| Formula | Symmetry | System | Functional | Remark | Result |
|---|---|---|---|---|---|
| C-type yttrium oxide | - | Hf-on-Y substitution (HfY), Y site surrounded by 6 O atoms averaging 2.28 Å away, m_tot(q = 0) = 1 μB, m_tot(q = -1) = 0 μB, q = 0 not in its ground-state configuration | HISS | a lower electronic state was found; such barriers missed their lab check, and real ones can be far lower | classical thermal barrier for electron capture from the 1D configuration-coordinate model, starting charge state 0 0.16 eV; Marcus-theory energy barrier to electron capture, initial charge 0 0.14 eV |
| TaN (tantalum nitride) | P-62m | Ge_{i} migration | PBEsol on r2SCAN geometries | not checked against measurements; may not be converged with the cell's size | solution energy at the highest saddle point, relative to bulk Ge 11.32 eV |
| gas-phase protolysis Hf(N(CH3)2)4 + CH3OH → Hf(N(CH3)2)3(CH3O) + HN(CH3)2 | - | - | transition-state theory with Eckart tunneling on ωB97M-V//ωB97X-D3(BJ) | this method missed its lab check on rates; overstated, as the saddle lies below the reactants | log10 of the ratio of reaction rate to collision rate at 100 °C in the high-pressure limit -0.6; log10 of the ratio of reaction rate to collision rate at 200 °C in the high-pressure limit -1.6; log10 of the ratio of reaction rate to collision rate at 300 °C in the high-pressure limit -2.2; log10 of the ratio of reaction rate to collision rate at 400 °C in the high-pressure limit -2.7 |
| zinc-blende GaP | F-43m | Si on Ga's site next to Si on Ga's site, charge +1, spin 1/2, about C2v symmetry, nucleus: P with 2 Si at 2.30 to 2.31 Å and 2 Ga at 2.42 Å, 2.3 Å from the atom with the most spin | DD-PBE0 on HSE06 geometries | - | Voronoi atomic spin population ρ 0.124 electrons |
| N(CH3)2* dissociation to CH3NCH2* + H* over Si-precovered, Si-terminated NbSi2(10-12) (13.7 adatoms/nm²) | - | periodic surface cell of 1.53 square nanometres | harmonic transition-state theory on RPBE//rev-vdW-DF2 | the surface itself rearranges; the layer rearranges into a lower form than its reference; the layer has a lower arrangement that the search missed | log₁₀(k_−1/s⁻¹), reverse step, per site with θ = 1 for each reacting adsorbate, T = 300 °C 5.1 |
| Q³ α-cristobalite SiO2(101) surface (4.9 SiOH nm⁻²) | - | band of the C-C stretch of CH3 bonded to C (mixed with the symmetric N-C stretch of CH2 bonded to C and N; rock of CH3 bonded to C; the 2nd highest in wavenumber of 3 such; one mode per cell) at the reacting site after the step O-H* + SiMe3(NEt2) → O-SiMe2(NEt2)* + CH4, slab model with a cell area of 1.6 nm² | r2SCAN+rVV10 | not checked against measurements; the product may have lower forms | infrared intensity per cell for polarization perpendicular to the surface 6.0 km/mol |
| the reactant complex of the gas-phase abstraction Co(EtCp)2 + H → Co(cyclo[C(CHCH3)CHCHCHCH])(EtCp) + H2 | - | triplet | r2SCAN-D4//ωB97X-D3(BJ) | not checked against measurements | relative enthalpy at 298 K (vs. separated reactants) -104.9 kJ mol⁻¹ |
| amorphous In-Ga-Zn oxide (In:Ga:Zn = 1:3:6) | - | Zn atom (bonded to 4 O; 3.85 Å from the defect) at an O vacancy (charge 0; the missing O was bonded to 1 Ga and 3 Zn; nearest metals Zn at 1.5 Å, Ga at 1.6 Å, Zn at 2.0 Å, Zn at 2.7 Å and Zn at 3.5 Å) | HSE06 on r2SCAN geometries | such values missed their lab check; a learned potential made the glass | ⁶⁷Zn NQCC (C_Q) 22.3 MHz |